We ran r²SCAN on GeLaMgSi (I4₁/amd, #141) and found that its lanthanum 5d occupation number per atom is 2.4, its band center ε_5d − E_F of occupied La states is -2.39 eV, its lanthanum 4f occupation number per atom is 0.2, its band center ε_4f − E_F of occupied La states is -1.57 eV, its germanium 4s occupation number per atom is 1.5 and its band center ε_4s − E_F of occupied Ge states is -8.72 eV.
We ran r²SCAN on YNi2Zn5 (Immm) and found that its electronic density of states at the Fermi level N(E_F) is 0.44 per eV per atom.
We ran r²SCAN on N₂OZr₂ (P1, #1) and found that its m_e* (DOS) is 0.73 m0, its effective DOS N_c (T = 300 K) is 1.6e+19 cm^-3, its energy of the next conduction band above the lowest one is 0.56 eV, its m_h* is 1.7 m0, its density of states effective mass of holes is 2.9 m0 and its 300 K effective density of valence-band states N_V is 1.2e+20 cm^-3.
When LaNb₇O₁₉ (P321, #150) is calculated with r²SCAN, the m_h* (ab plane) is 1.9 m0.
We ran r²SCAN on Al₃Ba₅Ga₂Sn (P6̄m2, #187) and found that its D(E_F) with spin-orbit interaction is 0.23 per eV per atom.
We ran r²SCAN on AsMg₂Ni₃ (P6₃/mmc, #194) and found that its ΔE_f is -0.39 eV atom⁻¹.
When AgBr₆Cs (P1̄, #2) is calculated with r²SCAN + SOC, the band gap E_g including spin-orbit coupling (r2SCAN) is 0.28 eV.
When NaNi2IO6 (R3) is calculated with HSE, the largest unsigned sphere-projected magnetic moment among nickel sites is 1.72 Bohr magnetons.
When CaNi2B2 (C2/c) is calculated with r²SCAN, the ρλ along the worst axis is 87.6 ×10⁻¹⁶ Ω m².
When Ir₃Ni₃Ta₂ (Pmmm, #47) is calculated with r²SCAN, the shear modulus G is 144 GPa, the Young's modulus E is 371 GPa, the ν is 0.29, the theoretical density is 17.1 g/cm3, the bulk modulus of elasticity is 289 GPa and the A_U is 0.34.
When FeZrF6 (Immm) is calculated with r²SCAN+U shifted to the HSE06 gap, the photon energy hν at the 1 per micron onset of direct absorption is 4.02 eV, the theoretical absorption threshold measured from the band-gap energy is 0.24 eV, the photon energy hν at the 10 per micron onset of direct absorption is 4.36 eV, the α_dir(589 nm) is 0.00 per μm and the ideal solar cell efficiency η (thickness L = 0.5 μm, direct absorption) is 0.0 %.
We ran r²SCAN+U on TlMgNpCl6 (P-31c) and found that its electric field gradient (EFG) V_zz at thallium nuclei is -2.07 ×10²¹ V/m², its electric field gradient asymmetry η at the thallium nucleus is 0.00, its electric field gradient (EFG) V_zz at magnesium nuclei is -0.041 ×10²¹ V/m², its electric field gradient asymmetry η at the magnesium nucleus is 0.00, its magnitude of C_Q(Mg) is 0.199 MHz and its maximum magnesium nuclear quadrupole resonance (NQR) frequency is 0.060 MHz.